First-principles data

Formula & Case & Method & Remark & Lower end of the Pd–Pd bond-length range [Å] & Maximum bond distance r$_{max}$(Pd–Pd) [Å] & Pd(surface)-N(adsorbate) bond distance [Å] \\
\hline
pristine palladium (111) substrate & surface Pd atom (bonded to 9 Pd, and to N of the adsorbate; 0.2 Å above the adsorbate-free surface's top heavy atom; one of 2 alike) beside the adsorbed product of the step Ti(NMe2)4 → Ti(NMe2)3* + NMe2*, coverage 0.95 per nm² & r2SCAN+rVV10 & the product may have lower forms & 2.70 & 2.90 & 2.19 \\